Ru2Co3Ag (No. 123) by MACE-MPA-0 (machine-learned potential) -> elastic constant C44 102.9 GPa, Poisson's ratio (Hill average) 0.264, longitudinal speed of sound in a polycrystal 5.400 km/s, transverse speed of sound in a polycrystal 3.056 km/s, elastic Debye temperature 429.1 K
MgGeSbAsO8 (Cm) by MACE-MPA-0 (machine-learned potential) -> formation energy -1.66 eV/atom
TiVN (No. 123) by PBEsol -> formation energy -1.20 eV/atom
ordered SnBeS0.5Se1.5 (No. 156) by r2SCAN (remark: without LO-TO splitting) -> highest zone-center phonon frequency 524 cm-1
SrCaNCl (No. 186) by PET-MAD-S 1.6 (machine-learned potential) -> formation energy -1.75 eV/atom
Lu3ScB8 (No. 191) by PBEsol -> density of states within about 0.4 eV of the Fermi level 0.288 states/eV per atom
HfTi2Ru (P4/mmm) by TM -> density of states within about 0.2 eV of the Fermi level 1.059 states/eV per atom, mean Fermi velocity 3.055 10⁵ m/s
Ge4PbC3 (No. 156) by LDA -> volume 15.4 Å³/atom
BaYIn2 (No. 123) by PBEsol -> volume 30.4 Å³/atom
ordered Cd0.5Hg0.25Zn0.25Se (No. 156) by PET-MAD-S 1.6+D3(BJ) (machine-learned potential) -> volume 27.0 Å³/atom
Zn3InAlS6 (R3m) by rVV10 (remark: without LO-TO splitting) -> highest zone-center phonon frequency 397 cm-1
Ga2SnTe4 (No. 12) by r2SCAN (remark: doubtful: this method may have relaxed the cell to another structure than the given one) -> bulk modulus 20 GPa